r2SCAN run on NaSc2O2N [P-3m1] finished: formation energy from the elements = -2.80 eV/atom
vdW-DF3-opt2 run on β-MgCl2 [P-3m1] finished: computed band gap of the free-standing monolayer = 5.92 eV
PBE run on ZrCuSiP [P4/nmm] finished: modulus of elasticity in shear = 91 GPa, modulus of elasticity in tension = 225 GPa
PBE run on Eu4MnS5 [I4] finished: site magnetic moment (max.) = 6.67 Bohr magnetons, μ_0M_s = 1.13 T, magnitude of the spin polarization at the Fermi level = 100 %, lowest energy among non-FM spin configurations, referenced to FM = -66 meV per magnetic atom
r²SCAN+rVV10 run on LiCuS [P4/nmm] finished: formation energy from the elements = -0.63 eV/atom
r2SCAN run on YHfO2N [P1] finished: total magnetic moment per atom = 0.00 μ_B/atom
r2SCAN run on LuPdSn [F-43m] finished: ρ = 9.60 g/cm^3, decomposition energy (negative if stable) = 31 meV atom⁻¹, E_coh per atom = 4.79 eV/atom, D(EF) = 0.86 per eV per atom
r2SCAN run on IrTaO4 [Imma] finished: total magnetic moment per atom = 0.00 μ_B/atom
r2SCAN run on V2Be3Si [Cmcm] finished: modulus of elasticity in shear = 178 GPa, modulus of elasticity in tension = 404 GPa
PBE run on BaZn2Ge4 [I4/mmm] finished: ρ = 5.32 g/cm^3, decomposition energy (negative if stable) = 110 meV atom⁻¹, E_coh per atom = 2.89 eV/atom, D(EF) = 0.34 per eV per atom
r2SCAN run on CuNi2TeO6 [P1] (remark: the magnetic order is undecided) finished: site magnetic moment (max.) = 1.63 Bohr magnetons, μ_0M_s = 0.00 T
r²SCAN+rVV10 run on Mn4CrS5 [I-4] finished: formation energy from the elements = -0.98 eV/atom
r2SCAN run on SrAu2F8 [I4/m] finished: ρ = 5.65 g/cm^3, decomposition energy (negative if stable) = 44 meV atom⁻¹, E_coh per atom = 3.47 eV/atom
the RPA on formation and cohesion (on r²SCAN's orbitals) run on ordered Li4Sn0.5Si0.5 [I41/a] (remark: from white Sn) finished: formation energy from exact exchange plus RPA correlation (EXX+RPA) = -0.30 eV/atom
r²SCAN+rVV10 run on TaTcO4Cl4 [Cmm2] finished: formation energy from the elements = -1.64 eV/atom
r2SCAN run on SrLaGaO4 [I4mm] finished: ρ = 6.42 g/cm^3, decomposition energy (negative if stable) = -5 meV atom⁻¹, E_coh per atom = 5.84 eV/atom; vs observed: SrLaGaO4 (K2NiF4 type, I4/mmm): density = 6.388 g/cm³